* WRuPd [R-3m]: DFT-PBEsol magnetic moment 0.00 μB/atom
* CaK4Si2Se2S4 [C2]: hybrid DFT (HSE06) magnetic moment 0.00 μB/atom
* Cu6PtO8 [Immm]: DFT (r2SCAN) largest atomic moment 0.58 μB, magnetisation 0.13 T, size of the spin polarisation at Fermi level 87 %, lead of parallel spins over the best other order -15 meV per magnetic atom
* ordered ZnSe0.125S0.875 [Pmn21], P_{S}: r2SCAN+rVV10, against HSE06's band edges dopant acceptor level above the valence-band top 0.49 eV, defect's deepest level, from the nearer band edge 0.49 eV
* CuAcSb2 [I4/mmm]: r2SCAN+rVV10 magnetic moment 0.00 μB/atom
* Cd2PmF7 [P63/mmc]: r2SCAN+rVV10 formation energy -3.29 eV/atom
* (100)-oriented Be2PCl surface [Pna21]: DFT (r2SCAN) surface energy 0.36 J/m2
* Zr5Mg4 [P63mc]: DFT (r2SCAN) bulk modulus 65 GPa
* Sn4Ag4La3 [Immm]: DFT (r2SCAN) calculated band gap 0.00 eV
* RuAg23LiSb7O32 [C2]: DFT (r2SCAN) (remark: the magnetic order is undecided) magnetic moment 0.05 μB/atom
* AlW2Ti2C3 [R-3m], V_{Al}^0, Al-rich: DFT (r2SCAN) formation energy 1.70 eV
* Sn2Sc2Mg2O9 [Pbcn]: hybrid DFT (HSE06) formation energy -2.61 eV/atom